Computed values

NaLi2Ga (Fm-3m), (100) surface
functional: DFT-r2SCAN
surface energy γ: 0.6 J m-2

Cu2HgSiS4 (I-4, No. 82), (211) slab
functional: DFT-r2SCAN
remark: perhaps lowered by a distortion
surface energy γ: 0.5 J m-2

ZnGa6SiAs8 (F-43m), (110) surface
functional: DFT-r2SCAN
surface energy γ: 0.7 J m-2

Gd2Mn2Ni5Cu3 (R3m, No. 160), (11-26) slab
functional: DFT-r2SCAN
surface energy γ: 1.7 J m-2

LiNb6Ir (Pm-3, No. 200), (211) slab
functional: DFT-r2SCAN
surface energy γ: 2.3 J m-2

Cs2Zn3Te4 (Ibam, No. 72), (010) slab
functional: DFT-r2SCAN
surface energy γ: 0.2 J m-2

ZrSnTe3 (Pnma, No. 62), (001) slab
functional: DFT-r2SCAN
surface energy γ: 0.1 J m-2

Nb12SnGe3 (R-3c, No. 167), (11-20) slab
functional: DFT-r2SCAN
surface energy γ: 2.0 J m-2

HgZnBe2Te4 (I-4, No. 82), (001) slab
functional: r2SCAN+rVV10
surface energy γ: 0.6 J m-2

silicon monophosphide (I4/m, No. 87), (100) slab
functional: DFT-r2SCAN
surface energy γ: 0.8 J m-2

WMo2Tc (Fm-3m), (111) surface
functional: DFT-r2SCAN
surface energy γ: 3.1 J m-2

Mg3ZnInAsSe4 (R3m), (11-23) surface
functional: DFT-r2SCAN
surface energy γ: 0.6 J m-2

RuRh3Al4 (Im-3m, No. 229), (211) slab
functional: DFT-r2SCAN
surface energy γ: 2.7 J m-2

LaIrSi3 (I4mm), (112) surface
functional: DFT-r2SCAN
surface energy γ: 1.4 J m-2

Na2In3Ge3 (P63cm), (10-10) surface
functional: DFT-r2SCAN
surface energy γ: 0.5 J m-2

zinc telluride (P6422, No. 181), (10-10) slab
functional: r2SCAN+rVV10
surface energy γ: 0.4 J m-2
experiment: ZnTe (F-43m): surface energy = 0.56 J/m² ((110) face, fracture energy, fracture experiments)

MoReO6 (Fm-3m), (111) surface
functional: r2SCAN+U
surface energy γ: 0.5 J m-2

Pd4H3 (Cmmm, No. 65), (100) slab
functional: DFT-PBEsol
surface energy γ: 1.3 J m-2

cadmium metatantalate (Pnma, No. 62), (301) slab
functional: DFT-r2SCAN
surface energy γ: 1.1 J m-2

NaSr3Ta4O12 (Im-3, No. 204), (310) slab
functional: DFT-r2SCAN
surface energy γ: 1.3 J m-2

Ta4PtP (P4/mcc, No. 124), (221) slab
functional: DFT-r2SCAN
surface energy γ: 2.6 J m-2

Rb2KAg9Au6 (P6/mmm, No. 191), (11-22) slab
functional: DFT-r2SCAN
surface energy γ: 0.7 J m-2

Sn3Ge (P-4m2, No. 115), (102) slab
functional: DFT-r2SCAN
surface energy γ: 0.7 J m-2

dicalcium germanate (Pbca, No. 61), (010) slab
functional: DFT-r2SCAN
surface energy γ: 1.0 J m-2

Hg5Bi2 (R-3m, No. 166), (11-23) slab
functional: r2SCAN+D4
surface energy γ: 0.4 J m-2

Pb2FeRuO6 (I4mm, No. 107), (101) slab
functional: DFT-r2SCAN
remark: may be polar
surface energy γ: 0.9 J m-2

NbSeBr3 (P2/c, No. 13), (010) slab
functional: r2SCAN+rVV10
surface energy γ: 0.1 J m-2

zinc carbodiimide (P42/mmc, No. 131), (112) slab
functional: r2SCAN+rVV10
surface energy γ: 0.7 J m-2

Pt5SiSb (P4/mmm, No. 123), (112) slab
functional: DFT-r2SCAN
surface energy γ: 1.3 J m-2

W3Tc (Fm-3m, No. 225), (110) slab
functional: DFT-r2SCAN
surface energy γ: 3.2 J m-2

Gd2CoIrB4 (Pmn21), (112) surface
functional: r2SCAN+rVV10
remark: may be polar
surface energy γ: 2.3 J m-2

CaYFeO4 (Cmc21, No. 36), (111) slab
functional: r2SCAN+U
surface energy γ: 1.2 J m-2